Relaxed structures from a DFT study of these cases:
- interstitial O in Al3Y (P63/mmc)
- interstitial O next to a vacancy of Y in Al3Y (P63/mmc)
- interstitial O next to a vacancy of Al in Al3Y (P63/mmc)

They can include metastable forms and reference structures, such as a clean host or a free molecule. Learned potentials proposed many of the starting structures, and made any amorphous part.

A periodic cell (Al215OY72), relaxed in r2SCAN:
288
Lattice="0 0 18.274 18.8951 0 0 -9.4475 16.3636 0" pbc="T T T"
Al 17.542 0.692 1.112
Al 4.952 0.779 1.144
Al 7.689 0.792 1.139
Al 11.239 0.797 1.141
Y 6.291 3.629 1.131
Y 12.561 3.647 1.128
Al 3.128 3.85 1.149
Al 9.436 3.875 1.136
Al 15.648 3.92 1.09
Al -1.785 6.248 1.147
Al 1.749 6.234 1.145
Al 4.508 6.239 1.142
Al 8.059 6.25 1.136
Al 10.804 6.252 1.134
Al 14.339 6.282 1.13
Y -3.134 9.105 1.119
Y 3.147 9.089 1.133
Y 9.452 9.094 1.142
Al 0.004 9.343 1.14
Al 6.297 9.319 1.139
Al 12.599 9.328 1.136
Al -4.923 11.701 1.143
Al -1.362 11.715 1.14
Al 1.38 11.707 1.141
Al 4.93 11.697 1.142
Al 7.673 11.694 1.139
Al 11.232 11.705 1.138
Y -6.277 14.545 1.146
Y 0.02 14.549 1.14
Y 6.294 14.525 1.139
Al 9.464 14.736 1.138
Al -3.125 14.775 1.142
Al 3.163 14.79 1.144
Al 1.369 0.763 1.164
Al 13.986 0.805 1.159
Y -0.078 3.54 1.369
Al 6.326 1.583 3.426
Al 12.62 1.607 3.426
Y 3.209 1.801 3.426
Y 9.461 1.827 3.426
Y 15.872 1.886 3.426
O -1.015 3.237 3.426
Al 1.899 4.729 3.426
Al 4.56 4.668 3.426
Al 8.06 4.661 3.426
Al 10.802 4.668 3.426
Al 14.322 4.665 3.426
Al -1.919 4.799 3.426
Al 9.43 7.036 3.426
Al 3.169 7.066 3.426
Al -3.21 7.152 3.426
Y -0.009 7.311 3.426
Y 6.292 7.272 3.426
Y 12.566 7.276 3.426
Al -4.909 10.105 3.426
Al -1.372 10.128 3.426
Al 1.38 10.123 3.426
Al 4.926 10.113 3.426
Al 7.668 10.117 3.426
Al 11.238 10.129 3.426
Al -6.287 12.502 3.426
Al 0.01 12.502 3.426
Al 6.303 12.492 3.426
Y -3.141 12.727 3.426
Y 3.158 12.734 3.426
Y 9.453 12.745 3.426
Al -8.075 15.637 3.426
Al -4.498 15.567 3.426
Al -1.75 15.57 3.426
Al 1.797 15.585 3.426
Al 4.552 15.589 3.426
Al 8.081 15.595 3.426
Y -0.078 3.54 5.484
Al 17.542 0.692 5.741
Al 1.369 0.763 5.689
Al 4.952 0.779 5.709
Al 7.689 0.792 5.713
Al 11.239 0.797 5.711
Al 13.986 0.805 5.693
Y 6.291 3.629 5.722
Y 12.561 3.647 5.724
Al 3.128 3.85 5.704
Al 9.436 3.875 5.716
Al -1.785 6.248 5.706
Al 1.749 6.234 5.708
Al 4.508 6.239 5.711
Al 8.059 6.25 5.717
Al 10.804 6.252 5.719
Al 14.339 6.282 5.722
Y -3.134 9.105 5.734
Y 3.147 9.089 5.72
Y 9.452 9.094 5.71
Al 0.004 9.343 5.713
Al 6.297 9.319 5.714
Al 12.599 9.328 5.717
Al -4.923 11.701 5.709
Al -1.362 11.715 5.712
Al 1.38 11.707 5.712
Al 4.93 11.697 5.711
Al 7.673 11.694 5.714
Al 11.232 11.705 5.715
Y -6.277 14.545 5.707
Y 0.02 14.549 5.713
Y 6.294 14.525 5.713
Al 9.464 14.736 5.715
Al -3.125 14.775 5.711
Al 3.163 14.79 5.709
Al 15.648 3.92 5.762
Al 0.009 1.59 7.97
Al 6.308 1.575 7.997
Al 12.608 1.585 7.994
Y 3.157 1.799 7.986
Y 9.457 1.82 7.999
Y 15.763 1.818 7.978
Al -1.745 4.643 7.977
Al 1.715 4.621 7.954
Al 4.488 4.651 7.989
Al 8.068 4.664 8
Al 10.805 4.671 8.004
Al 14.36 4.668 8.009
Al -3.152 7.026 7.993
Al 3.123 7.013 7.989
Al 9.433 7.044 7.999
Y -0.01 7.286 7.993
Y 6.281 7.267 8.004
Y 12.586 7.281 8.011
Al -4.927 10.121 8.001
Al -1.36 10.131 8.001
Al 1.377 10.123 7.998
Al 4.926 10.115 7.998
Al 7.669 10.106 7.997
Al 11.229 10.12 7.998
Al -6.294 12.497 7.995
Al 0.009 12.501 8
Al 6.302 12.485 7.999
Y -3.142 12.725 7.997
Y 3.156 12.732 7.994
Y 9.451 12.709 8.009
Al -8.076 15.57 7.974
Al -4.507 15.563 7.995
Al -1.763 15.569 7.999
Al 1.789 15.576 7.998
Al 4.531 15.577 7.993
Al 8.084 15.557 7.992
Al 1.369 0.785 10.273
Al 4.931 0.785 10.279
Al 7.674 0.792 10.281
Al 11.237 0.793 10.281
Al 13.981 0.795 10.276
Al 17.531 0.784 10.276
Y -0.011 3.618 10.296
Y 6.283 3.632 10.272
Y 12.593 3.637 10.279
Al 3.128 3.859 10.27
Al 9.437 3.87 10.283
Al 15.747 3.864 10.277
Al -1.776 6.236 10.275
Al 1.759 6.227 10.27
Al 4.497 6.23 10.278
Al 8.065 6.246 10.283
Al 10.804 6.246 10.285
Al 14.379 6.245 10.284
Y -3.141 9.09 10.274
Y 3.145 9.077 10.273
Y 9.449 9.095 10.285
Al 0.003 9.33 10.282
Al 6.294 9.321 10.283
Al 12.601 9.33 10.286
Al -4.922 11.704 10.282
Al -1.364 11.705 10.282
Al 1.379 11.701 10.28
Al 4.923 11.698 10.281
Al 7.663 11.692 10.284
Al 11.235 11.703 10.284
Y 0.011 14.549 10.287
Y 6.306 14.544 10.276
Y -6.296 14.55 10.274
Al -3.142 14.778 10.28
Al 3.161 14.783 10.279
Al 9.454 14.785 10.274
Al 0.002 1.564 12.563
Al 6.298 1.584 12.563
Al 12.608 1.585 12.563
Y 3.144 1.809 12.563
Y 9.453 1.815 12.563
Y 15.757 1.815 12.563
Al 4.506 4.648 12.563
Al -1.786 4.661 12.563
Al 1.773 4.654 12.563
Al 8.063 4.658 12.563
Al 10.81 4.663 12.563
Al 14.373 4.659 12.563
Al -3.15 7.037 12.563
Al 3.133 7.027 12.563
Al 9.434 7.037 12.563
Y -0.005 7.267 12.563
Y 6.28 7.264 12.563
Y 12.592 7.271 12.563
Al -4.918 10.116 12.563
Al -1.368 10.116 12.563
Al 1.378 10.113 12.563
Al 4.919 10.113 12.563
Al 7.664 10.11 12.563
Al 11.232 10.121 12.563
Al -6.293 12.499 12.563
Al 0.007 12.489 12.563
Al 6.296 12.489 12.563
Y -3.141 12.728 12.563
Y 3.151 12.731 12.563
Y 9.447 12.726 12.563
Al -8.078 15.567 12.563
Al -4.519 15.568 12.563
Al -1.776 15.573 12.563
Al 1.791 15.575 12.563
Al 4.532 15.574 12.563
Al 8.084 15.567 12.563
Al 4.931 0.785 14.847
Al 7.674 0.792 14.846
Al 11.237 0.793 14.846
Y -0.011 3.618 14.831
Y 12.593 3.637 14.847
Al 9.437 3.87 14.844
Al 15.747 3.864 14.85
Al 4.497 6.23 14.848
Al 8.065 6.246 14.844
Al 10.804 6.246 14.842
Al 14.379 6.245 14.843
Y 9.449 9.095 14.842
Al 0.003 9.33 14.845
Al 6.294 9.321 14.844
Al 12.601 9.33 14.84
Al -4.922 11.704 14.845
Al -1.364 11.705 14.845
Al 1.379 11.701 14.847
Al 4.923 11.698 14.846
Al 7.663 11.692 14.843
Al 11.235 11.703 14.843
Y 0.011 14.549 14.84
Al -3.142 14.778 14.847
Al 3.161 14.783 14.847
Al 1.369 0.785 14.854
Al 13.981 0.795 14.851
Al 17.531 0.784 14.85
Y 6.283 3.632 14.855
Al 3.128 3.859 14.857
Al -1.776 6.236 14.852
Al 1.759 6.227 14.856
Y -3.141 9.09 14.853
Y 3.145 9.077 14.853
Y 6.306 14.544 14.85
Y -6.296 14.55 14.853
Al 9.454 14.785 14.853
Al 6.308 1.575 17.13
Al 12.608 1.585 17.132
Y 3.157 1.799 17.141
Y 9.457 1.82 17.127
Y 15.763 1.818 17.149
Al -1.745 4.643 17.149
Al 4.488 4.651 17.138
Al 8.068 4.664 17.127
Al 10.805 4.671 17.123
Al 14.36 4.668 17.117
Al -3.152 7.026 17.133
Al 3.123 7.013 17.138
Al 9.433 7.044 17.127
Y -0.01 7.286 17.134
Y 6.281 7.267 17.122
Y 12.586 7.281 17.115
Al -4.927 10.121 17.126
Al -1.36 10.131 17.126
Al 1.377 10.123 17.129
Al 4.926 10.115 17.129
Al 7.669 10.106 17.13
Al 11.229 10.12 17.128
Al -6.294 12.497 17.132
Al 0.009 12.501 17.127
Al 6.302 12.485 17.128
Y -3.142 12.725 17.129
Y 3.156 12.732 17.132
Y 9.451 12.709 17.118
Al -4.507 15.563 17.132
Al -1.763 15.569 17.128
Al 1.789 15.576 17.129
Al 4.531 15.577 17.134
Al 8.084 15.557 17.135
Al 0.009 1.59 17.157
Al 1.715 4.621 17.173
Al -8.076 15.57 17.153
